| crystal | space group | functional | result |
|---|---|---|---|
| Ba2Te4U | Pbam, orthorhombic | r²SCAN+rVV10 | sizes of spin moments (with spin-orbit coupling, U) 2.05 μB |
| BiRb2S4Tm | P2/m, monoclinic | r²SCAN+rVV10 | electrons per atom (filled shells, Rb 4p) 6.0; band centre from the valence band top (filled shells, Rb 4p) -10.56 eV; electrons per atom (filled shells, Tm 5d) 1.8; electrons per atom (filled shells, Bi 6s) 2.0; band centre from the valence band top (filled shells, Bi 6s) -9.51 eV; electrons per atom (filled shells, Bi 6p) 2.1 |
| C20H22N4O6 | P-1, triclinic | r²SCAN + spin-orbit coupling | valence spin splitting 0.00 meV; valence spin splitting coefficient α 0.00 eV Å; conduction spin splitting 0.00 meV; conduction spin splitting coefficient α 0.00 eV Å |
| AgInSn3 | C2/m, monoclinic | r²SCAN | width of hyperbolic range 0.00 eV; mean interband ε2 from 800 to 2500 nm 72 |
| AuCuPt2Sc4 | R-3m, rhombohedral | r²SCAN | nearest neighbours (Sc–Pt) 2.76 Å; nearest neighbours (Sc–Cu) 2.82 Å; nearest neighbours (Sc–Au) 2.87 Å |
| C17H18ClNO | P-1 | r²SCAN+rVV10 | electrons per atom (filled shells, N 2p) 3.3; band centre from the valence band top (filled shells, N 2p) -6.26 eV; electrons per atom (filled shells, Cl 3p) 5.1; band centre from the valence band top (filled shells, Cl 3p) -3.48 eV |
| MgPd2Sb2 | Pmmn, orthorhombic | r²SCAN | interband ε2 (0.5 eV) 89; interband ε2 (0.75 eV) 53; interband ε2 (1 eV) 39; interband ε2 (1.25 eV) 30; interband ε2 (1.5 eV) 19; interband ε2 (2 eV) 12 |
| Al2BaTe4 | I4/m, tetragonal | r²SCAN+rVV10 | formation energy -1.0 eV/atom |